compound	symmetry	system	theory	remark	result
Hg2Zn6S5Se3	R3m, #160	chlorine-for-selenium substitution (ClSe) (site 1 of 3), 1/9 substitution	PET-OMat-S (machine-learned potential)	-	substitution energy 0.05 eV
Fe9PtPdNi	Pm	neutral Fe vacancy (next to 8 Fe, 2 Ni and 2 Pt), 24-atom cell	DFT-PBEsol	-	mean density of states in a window of roughly ±0.4 eV centred on EF 1.130 states/eV per atom; spin polarization P close to the Fermi level -33.03 %; net spin magnetization integrated over the cell 47.16 μ_B; largest local spin magnetic moment μ_spin 2.817 μ_B
β-WB	Cmcm, #63	(100)-oriented surface, 4.7 Å thick film	DFT-PBEsol	-	workfunction 4.71 eV
CaTi2WO8	C2/m	-	DFT (LDA)	-	calculated lowest direct band-gap energy E_dir 2.189 eV
Sc2TiInO	P4/mmm	-	HISS	-	largest local spin magnetic moment μ_spin 1.158 μ_B
LaCrFeP2	I-4m2, #119	-	HSE03	-	mean density of states in a window of roughly ±0.4 eV centred on EF 0.342 states/eV per atom; spin polarization P close to the Fermi level 8.60 %; largest local spin magnetic moment μ_spin 2.194 μ_B
ordered Hf0.5Zr0.375Ti0.125	Pmn21, #31	(010)-oriented surface, 12.6 Å thick film	r²SCAN+SOC	doubtful: it includes the strain energy of another functional's geometry	surface energy 2.03 J m⁻²
CsRbCd2SbAs	P1	-	MACE-MPA-0 (machine-learned potential)	-	cell volume per atom 35.2 A^3/atom
In3Al2GaP6	Cm	-	GW (G₀W₀@HSE06)	-	calculated Eg 2.10 eV
CoPdZn6	P4/mmm	neutral Co vacancy, 32-atom cell	DFT-HSE06	-	mean density of states in a window of roughly ±0.4 eV centred on EF 0.308 states/eV per atom
La3Ni2N3Sb2	I4/mmm, #139	-	vdW-DF2	-	mean density of states in a window of roughly ±0.4 eV centred on EF 0.299 states/eV per atom
Mg3Zn5S5Se3	Pm, #6	copper-for-zinc substitution (CuZn) (site 4 of 5), 1/10 substitution	BLYP	doubtful: it includes the strain energy of another functional's geometry	substitution energy 1.76 eV